Calculated properties

PBE0-D3(BJ)/SMD//B3LYP-D4 gives the reaction in which OH⁻, accompanied by N(CH3)4⁺, splits the Si–N bond of the silicon nitride model fragment Si(OH)3-NHSiH3 in an aqueous medium (extra explicit H2O: 3, etchant: 1 mol/L, preassociated, mechanism: associative) (remark: this method missed its lab check; the change with temperature is unreliable; ωB97M-V's Si-N barriers are far below those from measured etch rates) a per-bond log10 TST rate (rate in s⁻¹) for 1 M preassociated etchant at T = 80 °C of 3.3.
LDA predicts that an anatase TiO2 supercell of 8 formula units with 2 Al substituting for Ti and 2 F for O (minimum-energy configuration among those examined, no residual stress, sp. gr. P2221, anatase parent-cell axes (a ≤ b), monodomain at constant strain and 0 K) (remark: the same calculation in r2SCAN+rVV10 missed its lab check) has an orientationally averaged static dielectric constant of 28.1, a static relative permittivity along the a axis of 34.9, a b-axis static dielectric constant of 34.9 and a static dielectric constant along c of 14.3.
r2SCAN+rVV10 predicts that the reaction 1/2 Br2(g) → Br(surface) on Br adsorbed on clean Pt(111), coverage 15.0 nm⁻² (simulation cell with a 0.80 nm² cross-section parallel to the surface) (remark: this method missed its lab check; a rebuilt layer, which a real surface needn't reach; r2SCAN+rVV10's magnetism here may be an artefact) has a mean reaction energy between zero coverage and this coverage of -1.07 eV and a mean energy change of the reaction on going from 11.2 nm⁻² to this coverage of -0.67 eV.
rev-vdW-DF2 predicts that Pt substituting for one Si atom at a depth of 0.5 Å in Si-terminated tetragonal MoSi2(112) (remark: this method missed its lab check on pure metals) has a substitutional formation energy E_form (Pt supplied by solid platinum, Si removed to solid silicon) of -0.24 eV and an energy change on moving the impurity to this site from an equivalent site 4.4 Å below the surface of -2.36 eV.